DFT results

- TbPtP (space group F-43m): LDA (VWN) DOS within ~0.2 eV of EF 3.233 states/eV per atom, ⟨vF⟩ 0.290 10⁵ m/s, spin polarisation in the vicinity of the Fermi level -99.37 %, largest on-site spin moment 5.939 μ_B
- Al4CoCuTi2 (space group No. 166), (11-20) biaxial strain, ε = -0.5%: GGA-PBEsol DOS within ~0.2 eV of EF 0.824 states/eV per atom, total energy per atom referenced to zero strain 0.367 meV/atom, direction-averaged in-plane stress σip (positive for tension) -0.863 GPa
- Au5Ti3 (space group No. 123), +1.5% shear deformation between [001] and [100]: r²SCAN DOS within ~0.2 eV of EF 0.595 states/eV per atom, spin polarisation in the vicinity of the Fermi level 24.29 %, largest on-site spin moment 0.727 μ_B, total energy per atom referenced to zero strain 0.829 meV/atom, σ_shear 1.048 GPa
- CuIrNb2Ti2 (space group No. 123): AM05 DOS within ~0.2 eV of EF 0.954 states/eV per atom
- Cd2Se3Sn (space group No. 164): GGA-PBEsol DOS within ~0.2 eV of EF 0.124 states/eV per atom
- Ir4Si5V (space group No. 156): GGA-PBEsol DOS within ~0.2 eV of EF 0.446 states/eV per atom
- Al4Ge2La2Ni (space group No. 139), (100) biaxial strain, ε = -1.2%: r²SCAN DOS within ~0.2 eV of EF 0.496 states/eV per atom, total energy per atom referenced to zero strain 3.405 meV/atom, direction-averaged in-plane stress σip (positive for tension) -2.264 GPa
- Ba2BiSe6Ti (space group No. 148): r²SCAN-L (remark: doubtful: the average over energy may be far from the value at the Fermi level itself, and can even change the other way) DOS within ~0.2 eV of EF 0.653 states/eV per atom
- AgCSc2Sn (space group No. 123): WC DOS within ~0.2 eV of EF 0.403 states/eV per atom
- Pb2Ti2O5 (space group P4/mmm): GGA-PBEsol DOS within ~0.2 eV of EF 0.338 states/eV per atom, G_VRH 56.58 GPa, Young's modulus (Voigt–Reuss–Hill average) 146.5 GPa, C11 288.6 GPa, C12 141.0 GPa, C13 69.30 GPa
- HfSe6Sn2 (space group No. 148), (0001) biaxial strain, ε = +2%: DFT-LDA DOS within ~0.2 eV of EF 0.193 states/eV per atom
- Al5CoIr4 (space group No. 123), (001) biaxial strain, ε = -1.2%: r²SCAN DOS within ~0.2 eV of EF 0.186 states/eV per atom, spin polarisation in the vicinity of the Fermi level 42.10 %, total energy per atom referenced to zero strain 3.994 meV/atom, direction-averaged in-plane stress σip (positive for tension) -3.849 GPa
- AuC2GeMo4 (space group No. 187), uniaxial [11-20] strain of -2.4%, laterally clamped: DFT-LDA DOS within ~0.2 eV of EF 0.562 states/eV per atom
- Co3FeNi4 (space group No. 71), in the FePt3Ni4 lattice: r²SCAN DOS within ~0.2 eV of EF 0.945 states/eV per atom, spin polarisation in the vicinity of the Fermi level -68.18 %, largest on-site spin moment 3.144 μ_B
- BaHg2P2 (space group No. 164), in the RaHg2P2 lattice: HSE DOS within ~0.2 eV of EF 0.031 states/eV per atom
- Au3V2 (space group No. 139): r²SCAN-L DOS within ~0.2 eV of EF 1.027 states/eV per atom
- Co2TaSi2 (space group I4/mmm): TPSS DOS within ~0.2 eV of EF 0.451 states/eV per atom
- Y4CdAuZn2 (space group Pmm2): GGA-PBEsol DOS within ~0.2 eV of EF 0.905 states/eV per atom
- AlB2-type Si2Y: AM05 DOS within ~0.2 eV of EF 0.579 states/eV per atom, ⟨vF⟩ 7.013 10⁵ m/s
- IrRh6In (space group P4/mmm), -1.5% uniaxial strain along [001]: r²SCAN+SOC DOS within ~0.2 eV of EF 0.869 states/eV per atom, total energy per atom referenced to zero strain 2.524 meV/atom, uniaxial stress (tension positive) -3.772 GPa
- Ru3V5 (space group No. 123): HSE DOS within ~0.2 eV of EF 0.710 states/eV per atom
- LaAu4Sn3 (space group P4/mmm): GGA-PBEsol DOS within ~0.2 eV of EF 0.407 states/eV per atom
- S6Sb2V (space group No. 146): HSE06+D3(BJ) DOS within ~0.2 eV of EF 0.291 states/eV per atom
- CrFe2Ni5 (space group No. 139): optB86b-vdW (remark: doubtful) DOS within ~0.2 eV of EF 0.943 states/eV per atom, spin polarisation in the vicinity of the Fermi level -58.93 %, largest on-site spin moment 2.511 μ_B
- ZrVCu2Ga4 (space group P4mm), -1.5% uniaxial strain along [100]: HSE12s DOS within ~0.2 eV of EF 0.412 states/eV per atom
- Cu7W (space group No. 139): r²SCAN DOS within ~0.2 eV of EF 0.369 states/eV per atom
- CuNi2S4V (space group No. 111): r²SCAN (remark: doubtful: the average over energy may be far from the value at the Fermi level itself, and can even change the other way) DOS within ~0.2 eV of EF 0.550 states/eV per atom
- Au7Co (space group Fm-3m): BLYP (remark: not the ground state) DOS within ~0.2 eV of EF 0.614 states/eV per atom, spin polarisation in the vicinity of the Fermi level -48.56 %, largest on-site spin moment 1.842 μ_B
- AlCr4Mo (space group No. 216): GGA-PBEsol DOS within ~0.2 eV of EF 0.623 states/eV per atom
- RuSn2 (space group No. 225): HSE DOS within ~0.2 eV of EF 0.645 states/eV per atom, ⟨vF⟩ 6.958 10⁵ m/s, G_VRH 29.72 GPa, Young's modulus (Voigt–Reuss–Hill average) 82.56 GPa, C11 166.9 GPa, C12 102.8 GPa
- IrRhSr2Zn4 (space group No. 38): GGA-PBEsol DOS within ~0.2 eV of EF 0.518 states/eV per atom
- GaNi2Al (space group Fm-3m): PBEsol+SOC DOS within ~0.2 eV of EF 0.426 states/eV per atom